Simulation summary

[LAK + Boltzmann transport with a constant relaxation time] MgGa2 (P6_3/mmc), r2SCAN structure (remark: the same calculation in r2SCAN missed its lab check on Hall coefficients for a constant mean free path): ordinary R_H at 295 K (H ∥ a, low-field limit, negative if electron-like) = -2.22 ×10⁻¹⁰ m³/C, R_H (ordinary, B → 0, B ∥ c, T = 295 K, negative if electron-like) = -1.44 ×10⁻¹⁰ m³/C, direction-averaged ordinary low-field Hall coefficient R_H at 295 K (negative for electrons) = -1.96 ×10⁻¹⁰ m³/C